DFT (r2SCAN) predicts that Nb$_{2}$InC MAX phase has a volume of 15.8 Å³/atom.